Simulation summary

crystal; symmetry; theory; net magnetic moment μ [Bohr magnetons per atom]
Mg4In; I4/m; DFT-r2SCAN; 0.00
TiTa44B90; C2/m; DFT-r2SCAN; 0.00